Calculated properties

Au$_4$GaAl (space group P2$_1$/c, monoclinic) by r2SCAN meta-GGA -> Al NQCC (absolute value) 9.62 MHz, highest nuclear quadrupole resonance frequency of aluminum 2.63 MHz
MgZrPd$_2$Ag$_2$In$_2$ (space group P-4m2, tetragonal) by r2SCAN meta-GGA -> Zr NQCC (absolute value) 9.24 MHz, highest nuclear quadrupole resonance frequency of zirconium 2.77 MHz, principal EFG component V$_{zz}$ at the Pd site 2.28 ×10²¹ V/m², asymmetry parameter of the electric field gradient at Pd 0.71, Pd NQCC (absolute value) 36.5 MHz, highest nuclear quadrupole resonance frequency of palladium 10.1 MHz
Bi$_2$(O$_2$)F$_6$ (space group P2$_1$/c, monoclinic) by r2SCAN meta-GGA -> O NQCC (absolute value) 8.71 MHz, highest nuclear quadrupole resonance frequency of oxygen 2.61 MHz
NiRu$_2$ (space group Cmcm, orthorhombic) by r2SCAN meta-GGA -> Ru NQCC (absolute value) 22.0 MHz, highest nuclear quadrupole resonance frequency of ruthenium 6.57 MHz